{"formula": "CePd2Ge2", "sg": "I4/mmm", "case": "under 8 GPa pressure", "xc": "SevenNet-0 (machine-learned potential)", "volume per atom [Å³ per atom]": 18}
{"formula": "GaAlNP", "sg": "P3m1", "xc": "PBEsol", "volume per atom [Å³ per atom]": 15}
{"formula": "Cd2ZnSe2Te", "sg": "Immm", "xc": "LDA", "volume per atom [Å³ per atom]": 22}
{"formula": "TiV3O6", "sg": "R3", "case": "+1% biaxial strain in the (0001) plane", "xc": "PBEsol", "strain perpendicular to the (0001) plane [%]": -0.974}